Simulation summary

Q: What does r²SCAN+SOC give for a (110)-oriented MgSrBaAs2 surface [Cmc21] (13.1 Å thick layer) (remark: doubtful: it includes the strain energy of another functional's geometry)?
A: The specific surface energy is 0.91 J/m².

Q: What does PBEsol give for the (001) surface of Pb2STe [C2/m] (21.5 Å film)?
A: The specific surface energy is 0.37 J/m².

Q: What does HSE06 give for a (110)-oriented AlAu2Zr surface [Fm-3m] (9.3 Å thick layer) (remark: doubtful: it includes the strain energy of another functional's geometry)?
A: The specific surface energy is 1.41 J/m².

Task: estimate the HSE06 result for a (100)-oriented Hf5CN4 surface [C2/m] (13.9 Å thick layer) (remark: doubtful: it includes the strain energy of another functional's geometry).
Answer: specific surface energy 2.58 J/m²

Task: estimate the HSE06 result for a (10-10)-oriented AlZn2Au4Mg surface [R-3m] (5.2 Å thick layer) (remark: doubtful: it includes the strain energy of another functional's geometry).
Answer: specific surface energy 0.73 J/m²

Q: What does optB88-vdW give for a (110)-oriented CoMnNbHf surface [F-43m] (6.5 Å thick layer) (remark: doubtful: it includes the strain energy of another functional's geometry)?
A: The specific surface energy is 2.54 J/m².

Q: What does PBEsol give for a (001)-oriented NbAl2KO6 surface [C2/c] (11.3 Å thick layer)?
A: The specific surface energy is 1.11 J/m².

Q: What does MACE-MPA-0 (machine-learned potential) give for a (100)-oriented CrMoW surface [P4/nmm] (7.6 Å thick layer)?
A: The specific surface energy is 3.27 J/m².

Q: What does HSE06 give for a (110)-oriented ordered PdIn0.75Al0.25 surface [P4/mmm] (4.4 Å thick layer) (remark: doubtful: it includes the strain energy of another functional's geometry)?
A: The specific surface energy is 1.01 J/m².

Task: estimate the PBEsol result for the (11-20) surface of Sr6Pt2Au [P-31m] (3.7 Å film).
Answer: specific surface energy 0.67 J/m²

Q: What does PBEsol give for a (110)-oriented Au2Ni surface [I4/mmm] (4.0 Å thick layer)?
A: The specific surface energy is 1.54 J/m².

Task: estimate the PBEsol result for a (001)-oriented zirconium disulfide surface [Fd-3m] (5.1 Å thick layer).
Answer: specific surface energy 0.56 J/m²

Q: What does r2SCAN give for a (110)-oriented Zn2CdO3 surface [I4/mmm] (4.5 Å thick layer)?
A: The specific surface energy is 0.66 J/m².

Q: What does r2SCAN give for a (11-20)-oriented Ni3Co4Fe surface [R3m] (3.7 Å thick layer)?
A: The specific surface energy is 2.49 J/m².

Q: What does PBEsol give for the (010) surface of CsRb4F5 [C2/m] (6.0 Å film)?
A: The specific surface energy is 0.35 J/m².

Task: estimate the r2SCAN result for the (001) surface of Mn2Ni4Zn3 [C2/m] (14.7 Å film) (remark: doubtful: it includes the strain energy of another functional's geometry).
Answer: specific surface energy 1.74 J/m²

Q: What does MACE-MPA-0 (machine-learned potential) give for a (11-20)-oriented In2TaTi3C2 surface [P3m1] (6.2 Å thick layer)?
A: The specific surface energy is 2.00 J/m².

Task: estimate the r2SCAN result for a (001)-oriented ordered Ga0.5Al0.5P surface [P2/m] (19.4 Å thick layer).
Answer: specific surface energy 0.39 J/m²

Task: estimate the r2SCAN result for a (010)-oriented AlNb5 surface [Cmmm] (6.8 Å thick layer).
Answer: specific surface energy 2.62 J/m²

Q: What does MACE-MPA-0 (machine-learned potential) give for a (100)-oriented TaAsTe surface [Immm] (7.1 Å thick layer)?
A: The specific surface energy is 0.90 J/m².

Task: estimate the r2SCAN result for a (11-20)-oriented ordered Ta0.5Nb0.5N surface [P-6m2] (4.4 Å thick layer).
Answer: specific surface energy 3.33 J/m²

Q: What does PET-OMat-S (machine-learned potential) give for the (110) surface of Ti2Ga3 [P4/m] (17.6 Å film)?
A: The specific surface energy is 1.84 J/m².

Q: What does r²SCAN+rVV10 give for a (100)-oriented Ni3Fe2Mn surface [C2/m] (3.7 Å thick layer) (remark: doubtful: it includes the strain energy of another functional's geometry)?
A: The specific surface energy is 2.56 J/m².

Q: What does HSE12s give for the (10-11) surface of GaSb [R-3m] (11.1 Å film) (remark: doubtful: it includes the strain energy of another functional's geometry)?
A: The specific surface energy is 0.99 J/m².